RS-DDH+SOC run on K2NiF4-type ZrBa2O4, (001) biaxial strain, ε_∥ = -4.5%, ε_⊥ = 0 finished: calculated band gap = 5.4 eV
DFT (r2SCAN) run on RbBTiO4 (space group F-43m) finished: calculated band gap = 4.4 eV
MVS run on Ca2NF (space group R-3m) finished: calculated band gap = 2.8 eV
DFT (r2SCAN) run on SnIrCoTi (space group I-4m2) finished: calculated band gap = 0.0 eV